Calculated properties

| Compound | Symmetry | System | Theory | Mn²⁺ emission energy (r2SCAN+U) [eV] |
|---|---|---|---|---|
| Lu2Sr3Si3O12 | Ia-3d | - | r2SCAN+U, scaled to measurement | 1.79 |
| ZnO2H2 | P-3m1 | - | r2SCAN+U, scaled to measurement | 1.64 |
| ZnMgI4 | Pnma | ion: Mn2+ | r2SCAN+U, scaled to measurement | 1.84 |
| CdSrB8O14 | Pmn21 | ion: Mn2+, site: Cd | r2SCAN+U, scaled to measurement | 2.35 |
| rock-salt MgS | Fm-3m | - | r2SCAN+U, scaled to measurement | 1.86 |
| Ca6ZrO8 | Fm-3m | - | r2SCAN+U, scaled to measurement | 2.04 |
| ZnSCl2 | C2 | - | r2SCAN+U, scaled to measurement | 2.40 |
| CsZnPH4Br4 | P21/c | - | r2SCAN+U, scaled to measurement | 2.35 |
| HfScLaCaO6 | P21 | - | r2SCAN+U, scaled to measurement | 2.06 |
| Ca2LaCd2Ge2O8(AsO4) | Ibca | - | r2SCAN+U, scaled to measurement | 1.74 |
| BeZnO2 | Pna21 | - | r2SCAN+U, scaled to measurement | 2.27 |
| AlCdLiF6 | P6322 | - | r2SCAN+U, scaled to measurement | 2.42 |
| HfMgF6 | Fm-3m | - | r2SCAN+U, scaled to measurement | 2.12 |
| ZnMgSiO4 | Imma | ion: Mn2+, site: Mg | r2SCAN+U, scaled to measurement | 1.51 |
| Zn5Se4S | R3m | - | r2SCAN+U, scaled to measurement | 2.24 |
| Mg27Te17Se6S4 | F-43m | - | r2SCAN+U, scaled to measurement | 2.67 |
| Zn5OS4 | P1 | - | r2SCAN+U, scaled to measurement | 2.24 |
| MgSe | P63/mmc | - | r2SCAN+U, scaled to measurement | 1.82 |
| ZnSiO3 | Cmme | - | r2SCAN+U, scaled to measurement | 2.04 |
| MgCsTeBr | P-42m | - | r2SCAN+U, scaled to measurement | 2.34 |
| MgLiSbO4 | I-42d | - | r2SCAN+U, scaled to measurement | 2.38 |
| scheelite-type ZnCaF4 | - | - | r2SCAN+U, scaled to measurement | 2.17 |
| Mg27Te23S4 | F-43m | - | r2SCAN+U, scaled to measurement | 2.58 |
| Cd2Ag2P3S9 | C2/m | - | r2SCAN+U, scaled to measurement | 1.47 |
| CdMg2S3 | P-3m1 | ion: Mn2+, site: Cd | r2SCAN+U, scaled to measurement | 1.85 |
| AlCa2SrO4F | I4/mcm | - | r2SCAN+U, scaled to measurement | 1.94 |
| AuCdMgI5 | C2/m | ion: Mn2+ | r2SCAN+U, scaled to measurement | 1.75 |
| Mg4TeSe3 | R3m | - | r2SCAN+U, scaled to measurement | 2.39 |
| MgAgPS4 | I-4 | - | r2SCAN+U, scaled to measurement | 1.70 |
| Mg27Te16Se7S4 | F-43m | - | r2SCAN+U, scaled to measurement | 2.66 |
| MgInO4B warwickite | - | - | r2SCAN+U, scaled to measurement | 1.85 |
| Mg5Ag4Na6Si5O20 | I-4 | - | r2SCAN+U, scaled to measurement | 2.32 |